Calculated properties

Crystal; Space group; Case; Functional; Remark; Result
Co5Al6; C2/m; gallium-for-aluminum substitution (Ga_Al) (12-fold site), 1 in 18; r2SCAN; -; N(E) within ~0.4 eV of EF 0.397 states/eV per atom
NaLaSe2; R-3m; (10-10) surface, 12.5 Å film; HSE06; -; calculated band-gap energy 2.62 eV
Zn2HgBiI3; Pm; -; r2SCAN; -; enthalpy of formation -0.44 eV per atom
ordered Sn0.6Si0.4; Imma; neutral missing silicon atom (v_Si) (site 1 of 2), 30-atom cell; r2SCAN; doubtful: a label or description may not fit the structure that was computed; N(E) within ~0.4 eV of EF 0.206 states/eV per atom
delta-Pd2Al3; -; -; r2SCAN+rVV10; -; N(E) within ~0.4 eV of EF 0.223 states/eV per atom
CaCo2Si2; -; (100)-oriented film, about 10 Å thick; r2SCAN; -; N(E) within ~0.2 eV of EF 0.612 states/eV per atom
BaSrCrO4; P21/m; (100) face, 11.1 Å film; r2SCAN; -; CBM depth below vacuum 2.25 eV
Mn2FeCo2Ni7; P4mm; -; PBEsol; -; "unit-cell edge length a 3.494 angstrom; c lattice constant 10.48 angstrom"
LaCo2AsN; Cmcm; -; PBEsol; -; V/N 14.0 Å³ per atom
In5Ga2As7; I-4m2; neutral gallium-on-indium antisite defect (Ga_In) (site 1 of 3), 28-atom cell, from the pure elements; r2SCAN; -; formation energy -0.07 eV
ordered Ga1.5Al1.5BP4; R3m; nitrogen-for-phosphorus substitution (N_P) (site 1 of 8), 1 in 24; PBEsol; -; ΔE_sub 0.19 eV
ordered Ga0.4Al0.6P0.6Sb0.4; Imm2; -; PBEsol; -; enthalpy of formation -0.29 eV per atom